tetragonal SnPtO₄ (space group I4₁md) / r2SCAN / mean distance to the nearest neighbour: 2.009 Å / lattice constant a: 6.564 Å / lattice constant c: 6.400 Å / mean distance from the Sn site to its 6 nearest neighbours: 2.046 Å
rhombohedral TaV₅C₃ (space group R3), on the lattice of TaNb5C3 / r2SCAN / mean distance to the nearest neighbour: 2.119 Å / mean distance from the V site to its 3 nearest neighbours: 2.114 Å
rhombohedral Pb₄SSe₂Te (space group R3m), +3% biaxial strain in the (11-20) plane, other dimensions held / HSE06 / mean distance to the nearest neighbour: 2.959 Å / shortest distance from S to its first shell of neighbours: 2.842 Å / longest distance from S to its first shell of neighbours: 3.353 Å
wurtzite cadmium sulfide (space group P6₃mc), +0.75% shear strain between [0001] and [1-100] / r2SCAN / mean distance to the nearest neighbour: 2.547 Å / shortest distance from Cd to its first shell of neighbours: 2.546 Å / longest distance from Cd to its first shell of neighbours: 2.552 Å
rhombohedral Mg₂AlGa₃O₈ (space group R3̄m), +1.5% shear strain between [11-20] and [1-100] / r2SCAN / mean distance to the nearest neighbour: 1.948 Å / shortest distance from Al to its first shell of neighbours: 1.932 Å / longest distance from Al to its first shell of neighbours: 1.936 Å
hexagonal Ga₃As₂Sb (space group P6₃mc), on the lattice of Al3As2Sb / r2SCAN / mean distance to the nearest neighbour: 2.496 Å / mean distance from the Ga site to its 4 nearest neighbours: 2.533 Å
cubic LaInF₆ (space group Fm3̄m), +2% biaxial strain in the (001) plane, other dimensions held / r2SCAN / mean distance to the nearest neighbour: 2.126 Å / shortest distance from F to its first shell of neighbours: 2.077 Å / longest distance from F to its first shell of neighbours: 2.384 Å
CuInAu2Sn2 (space group R3m), on the lattice of AgInAu2Sn2 / r2SCAN / mean distance to the nearest neighbour: 2.771 Å / mean distance from the Cu site to its 10 nearest neighbours: 3.028 Å
monoclinic HfTeSe (space group C2/m), +1.5% biaxial strain in the (100) plane, other dimensions held / r2SCAN+D3(BJ) / mean distance to the nearest neighbour: 2.749 Å / shortest distance from Te to its first shell of neighbours: 2.904 Å / longest distance from Te to its first shell of neighbours: 2.904 Å
orthorhombic ZrPt (space group Pmma), on the lattice of TiPt / r2SCAN / mean distance to the nearest neighbour: 2.747 Å / mean distance from the Zr site to its 12 nearest neighbours: 2.803 Å
C11b Cr₂Al (space group I4/mmm), +1.6% biaxial strain in the (110) plane, other dimensions held / r2SCAN / mean distance to the nearest neighbour: 2.451 Å / shortest distance from Al to its first shell of neighbours: 2.636 Å / longest distance from Al to its first shell of neighbours: 2.952 Å
monoclinic Sr₃Ga₂As₄ (space group C2/m), on the lattice of Sr3In2As4 / PBEsol / mean distance to the nearest neighbour: 2.682 Å / mean distance from the Ga site to its 4 nearest neighbours: 2.574 Å
monoclinic Ag₂HgGaF₆ (space group C2/m) / r2SCAN (remark: doubtful: two programs disagree under PBEsol) / mean distance to the nearest neighbour: 2.032 Å
rhombohedral BiAs₃S₂Te₄ (space group R3m), on the lattice of BiSb3S2Te4 / r2SCAN+D3(BJ) / mean distance to the nearest neighbour: 2.842 Å / mean distance from the As site to its first shell of neighbours: 2.905 Å
orthorhombic TaMo₂ (space group Cmcm), on the lattice of WMo2 / r2SCAN / mean distance to the nearest neighbour: 2.710 Å / mean distance from the Ta site to its 8 nearest neighbours: 2.751 Å
Hf2NiAu (space group P4mm), on the lattice of Ti2NiAu / r2SCAN / mean distance to the nearest neighbour: 2.626 Å / mean distance from the Hf site to its 14 nearest neighbours: 2.912 Å
cubic LiTeF₆ (space group Fm3̄m), on the lattice of AgTeF6 / r2SCAN / mean distance to the nearest neighbour: 2.015 Å / mean distance from the Li site to its 6 nearest neighbours: 2.330 Å
trigonal TiSnPtS₆ (space group P3m1), +5.4% shear strain between [1-100] and [11-20] / r2SCAN+D3(BJ) / mean distance to the nearest neighbour: 2.432 Å / shortest distance from S to its first shell of neighbours: 2.370 Å / longest distance from S to its first shell of neighbours: 2.569 Å
VIrPd (space group P63/mmc), on the lattice of VIrCo / r2SCAN / mean distance to the nearest neighbour: 2.425 Å / mean distance from the Pd site to its 11 nearest neighbours: 2.568 Å
monoclinic Ba₃SrPb₂S₈ (space group C2), on the lattice of Ba3SrSn2S8 / r2SCAN / mean distance to the nearest neighbour: 2.651 Å / mean distance from the Pb site to its 4 nearest neighbours: 2.509 Å
tetragonal Rb₂CrF₅ (space group P4/mmm), +4.5% biaxial strain in the (001) plane, other dimensions held / HSE06 / mean distance to the nearest neighbour: 2.199 Å / shortest distance from F to its first shell of neighbours: 1.902 Å / longest distance from F to its first shell of neighbours: 1.943 Å
Zr2Hf3Ir (space group R-3m), on the lattice of Zr2Ti3Ir / r2SCAN / mean distance to the nearest neighbour: 2.729 Å / mean distance from the Hf site to its 12 nearest neighbours: 2.926 Å
MgZn4Se3Te2 (space group Cm), +2% biaxial strain in the (001) plane, other dimensions held / r2SCAN / mean distance to the nearest neighbour: 2.532 Å / shortest distance from Zn to its first shell of neighbours: 2.477 Å / longest distance from Zn to its first shell of neighbours: 2.696 Å
rhombohedral NaSbSe₂ (space group R3̄m), +1.5% biaxial strain in the (11-20) plane, other dimensions held / HSE06 / mean distance to the nearest neighbour: 2.936 Å / shortest distance from Na to its first shell of neighbours: 3.075 Å / longest distance from Na to its first shell of neighbours: 3.107 Å
hexagonal Sr₂NiCuAs₂ (space group P6̄m2), on the lattice of Sr2NiCuP2 / r2SCAN / mean distance to the nearest neighbour: 2.592 Å / mean distance from the As site to its 3 nearest neighbours: 2.304 Å
tetragonal cadmium thiogallate (CdGa₂S₄) (space group I4̄), on the lattice of ZnGa2S4 / r2SCAN / mean distance to the nearest neighbour: 2.292 Å / mean distance from the Cd site to its 4 nearest neighbours: 2.486 Å
orthorhombic TiAl₂ (space group Cmcm), on the lattice of MoAl2 / r2SCAN / mean distance to the nearest neighbour: 2.605 Å / mean distance from the Ti site to its 12 nearest neighbours: 2.784 Å
monoclinic Ag₂Sc₂S₃Se (space group C2), +2% biaxial strain in the (001) plane, other dimensions held / r2SCAN / mean distance to the nearest neighbour: 2.518 Å / shortest distance from Se to its first shell of neighbours: 2.588 Å / longest distance from Se to its first shell of neighbours: 2.730 Å
hexagonal yttrium disilicide, +1.2% shear strain between [0001] and [1-100] / r2SCAN / mean distance to the nearest neighbour: 2.593 Å / shortest distance from Y to its first shell of neighbours: 3.067 Å / longest distance from Y to its first shell of neighbours: 3.103 Å
orthorhombic Sr₄SeTe₃ (space group Cmmm), on the lattice of Ca4SeTe3 / r2SCAN / mean distance to the nearest neighbour: 3.106 Å / mean distance from the Sr site to its 6 nearest neighbours: 3.142 Å
Zr3Ga5 (space group Pmmm), on the lattice of Ti3Ga5 / r2SCAN / mean distance to the nearest neighbour: 2.707 Å / mean distance from the Zr site to its 12 nearest neighbours: 2.811 Å
1T-tantalum diselenide (space group P3̄m1), +2% uniaxial strain along [1-100], other dimensions held / r2SCAN+D3(BJ) / mean distance to the nearest neighbour: 2.594 Å / shortest distance from Ta to its first shell of neighbours: 2.594 Å / longest distance from Ta to its first shell of neighbours: 2.603 Å